Computed values

initially clean Si(111)-(2×2) adatom–rest-atom surface after adsorption of 2.6 Cl atoms per nm², removal of one surface atom as SiCl(g), A = 1.53 nm² per surface cell by r²SCAN+rVV10 (remark: not checked against measurements; a rebuilt layer, which a real surface needn't reach; an upper bound) -> E_rem, lowest value among the sites found, any ligands sourced from the surface 4.66 eV